{"formula": "La4CuAl", "sg": "#11", "xc": "DFT-r2SCAN", "E_form [eV per atom]": -0.19}